Computed values

formula; space group; case; functional; remark; calculated gap between filled and empty levels [eV]
monoclinic GaAl₄P₃As₂; Cm, monoclinic; neutral As interstitial, 30-atom supercell; PBE; doubtful: the moment doesn't fit the electron count, so bands are partly filled on this k-mesh; 0.000